## stepped Ni(100) surface with a single Mg adatom at a close-packed step
RPBE results
distance to the nearest Ni atom at the step's foot: 2.61 angstrom
atoms-in-molecules (Bader) charge at the step foot: 1.29 e
size of the Hirshfeld local spin moment at the step foot: 0.07 μB